Calculated properties

At the r2SCAN meta-GGA level, TaAu6Ni2 (C2/m) shows a ρ of 17.03 g cm⁻³, an average nearest-neighbor distance of 2.710 Å, a cell length a of 9.241 Å, a b lattice parameter of 3.830 Å, a cell parameter along the c axis of 8.553 Å and a β (conventional cell) of 107.6 °.
At the r2SCAN meta-GGA level, Ta4Pd (Fmmm) shows a ρ of 15.85 g cm⁻³, an average nearest-neighbor distance of 2.783 Å, a cell length a of 3.434 Å, a b lattice parameter of 4.539 Å, a cell parameter along the c axis of 22.32 Å and a ⟨d⟩ from the Pd site to its 12 NNs of 2.905 Å.
According to r2SCAN meta-GGA, La2FeCdO6 (R-3) has a ρ of 6.862 g cm⁻³, an average nearest-neighbor distance of 2.056 Å, a cell length a of 5.807 Å, a cell parameter along the c axis of 13.47 Å and a ⟨d⟩ from the Cd site to its 6 NNs of 2.240 Å.
At the r2SCAN meta-GGA level, Ni2AuIn (Pm-3m) shows a ρ of 12.35 g cm⁻³, an average nearest-neighbor distance of 2.656 Å and a cell length a of 6.135 Å.